First-principles data

Crystal	Case	Method	Remark	Result
Si0.5Ge0.5(100)-(2×1), with one F on each dimer atom	etch step F2(g) → F (on a further Ge) + F (on its neighbour Ge and a further Ge), with the surface's Ge-Ge parted (the first reaction of F2 near the Si-Ge back bond of (*Ge)2SiF2; once the site has reacted with 1 F2), at a site where one Ge atom starts bonded to Si at 2.37, Ge at 2.43, Ge at 2.44, Ge at 2.44 Å, 1.22 nm² cell	transition-state theory on rev-vdW-DF2//r²SCAN+rVV10	r2SCAN+rVV10 missed its lab check on barriers; another bond may react more easily; one random arrangement of the alloy	log10 of the rate of crossing the barrier in s⁻¹ (from the gas at 1 Torr, per free site, 25 °C) 4.4; log10 of the rate of crossing the barrier in s⁻¹ (from the gas at 1 Torr, per free site, 250 °C) 4.0; log10 of the rate of crossing the barrier in s⁻¹ (from the gas at 1 Torr, per free site, 600 °C) 3.9
OH-terminated amorphous SiO2 (4.1 OH nm⁻²)	etch step (*O)2SiF2 + PF3(g) → (*O)SiF3 + *OPF2 (PF3 breaking the Si-O back bond; once the site has reacted with 1 HF), site: Si, initial bonds: F 1.57 Å, F 1.58 Å, O 1.60 Å, O 1.61 Å, bond broken: 1.61 Å, cell area: 1.45 nm²	transition-state theory on rev-vdW-DF2//r²SCAN+rVV10	r2SCAN+rVV10 missed its lab check on barriers; one patch of a glass that a learned potential made; one site of one small amorphous model; the surface is metastable, as it has a lower form	log10 of the rate of crossing the barrier in s⁻¹ (from the gas at 1 Torr, per free site, 25 °C) -23.2; log10 of the rate of crossing the barrier in s⁻¹ (from the gas at 1 Torr, per free site, 250 °C) -13.0; log10 of the rate of crossing the barrier in s⁻¹ (from the gas at 1 Torr, per free site, 600 °C) -7.3; log10 of the rate constant of crossing the barrier in s⁻¹ (from the adsorbed state, 25 °C) -20.5; log10 of the rate constant of crossing the barrier in s⁻¹ (from the adsorbed state, 250 °C) -6.9; log10 of the rate constant of crossing the barrier in s⁻¹ (from the adsorbed state, 600 °C) 0.3
otherwise hydrogen-covered, 2×1-reconstructed (001) surface of silicon	reaction GeH3Cl(g) → GeH3* + Cl* (dissociative adsorption) at the two atoms of one dimer (bare Si and bare Si), cell area 2.36 nm²	transition-state theory on rev-vdW-DF2//r²SCAN+rVV10	r2SCAN+rVV10 missed its lab check on barriers	log10 of the rate of crossing the barrier in s⁻¹ (from the gas at 1 Torr, per free site, 400 °C) 4.5; log10 of the rate of crossing the barrier in s⁻¹ (from the gas at 1 Torr, per free site, 600 °C) 4.0; log10 of the rate of crossing the barrier in s⁻¹ (from the gas at 1 Torr, per free site, 800 °C) 3.7; log10 of the rate of crossing the barrier in s⁻¹ (from the gas at 1 Torr, per free site, 1000 °C) 3.5; log10 of the rate constant of crossing the barrier in s⁻¹ (from the adsorbed state, 400 °C) 11.5; log10 of the rate constant of crossing the barrier in s⁻¹ (from the adsorbed state, 600 °C) 11.7
β-Si3N4(0001) with 6.0 NH2 and 6.0 NH per nm²	etch step (*N)2SiF2 + Cl2(g) → (*N)SiClF2 + *NCl (Cl2 breaking the Si-N back bond; once the site has reacted with 1 HF; the site also has a dative bond to *NH2), 1.50 nm² cell	transition-state theory on ωB97M-V//r²SCAN+rVV10	r2SCAN+rVV10 missed its lab check on barriers; a higher saddle may lie on the way; a lower path may exist	log10 of the rate of crossing the barrier in s⁻¹ (from the gas at 1 Torr, per free site, 25 °C) -17.6; log10 of the rate of crossing the barrier in s⁻¹ (from the gas at 1 Torr, per free site, 250 °C) -9.1; log10 of the rate of crossing the barrier in s⁻¹ (from the gas at 1 Torr, per free site, 600 °C) -4.5; log10 of the rate constant of crossing the barrier in s⁻¹ (from the adsorbed state, 25 °C) -9.7; log10 of the rate constant of crossing the barrier in s⁻¹ (from the adsorbed state, 250 °C) -0.2